Simulation summary

Hf4RhIn in P4/mmm (+2.4% biaxial strain in the (001) plane) was studied in PBEsol, where its wavenumber of the lowest-lying optical phonon at the Brillouin zone centre (negative if imaginary) equals 57.62 cm^-1.
GeHfO4 in Cmmm was studied in SevenNet-0 (machine-learned potential), where its wavenumber of the lowest-lying optical phonon at the Brillouin zone centre (negative if imaginary) equals 133.3 cm^-1.
Within r2SCAN+rVV10, Sn3S2Se4 in P3m1 is found to have a wavenumber of the lowest-lying optical phonon at the Brillouin zone centre (negative if imaginary) of 19.68 cm^-1.
ZnTe in P6422 (+2.25% uniaxial strain along [0001]) was studied in PET-MAD-S 1.6 (machine-learned potential), where its wavenumber of the lowest-lying optical phonon at the Brillouin zone centre (negative if imaginary) equals 52.81 cm^-1.
Within HSE06+D3, Mo2WSe6 in Cm is found to have a wavenumber of the lowest-lying optical phonon at the Brillouin zone centre (negative if imaginary) of 118.5 cm^-1.
Within HSE06, Sr3InO in Pm-3m is found to have a wavenumber of the lowest-lying optical phonon at the Brillouin zone centre (negative if imaginary) of 87.90 cm^-1.
Within HSE12s, rhombohedral Sb in R-3m (+3% equibiaxial strain in (10-10), other strain components zero) is found to have a wavenumber of the lowest-lying optical phonon at the Brillouin zone centre (negative if imaginary) of 126.5 cm^-1.
Within r²SCAN, InAl3PSb3 in R3m is found to have a wavenumber of the lowest-lying optical phonon at the Brillouin zone centre (negative if imaginary) of 42.36 cm^-1.
NaCeS2 in R-3m was studied in PBEsol, where its wavenumber of the lowest-lying optical phonon at the Brillouin zone centre (negative if imaginary) equals 119.6 cm^-1.
KN3 in R-3m was studied in r²SCAN, where its wavenumber of the lowest-lying optical phonon at the Brillouin zone centre (negative if imaginary) equals 123.8 cm^-1.
Within r²SCAN, AsTe2 in C2/m (shear strain of +1.5% between the [001] and [010] directions) is found to have a wavenumber of the lowest-lying optical phonon at the Brillouin zone centre (negative if imaginary) of 37.78 cm^-1.
Na2AgBi in Cmcm was studied in PBEsol, where its wavenumber of the lowest-lying optical phonon at the Brillouin zone centre (negative if imaginary) equals 42.49 cm^-1, its Tr(κL)/3 at room temperature equals 0.950 W m⁻¹ K⁻¹ and its mean κ_lat of the monoisotopic crystal at room temperature equals 0.950 W m⁻¹ K⁻¹.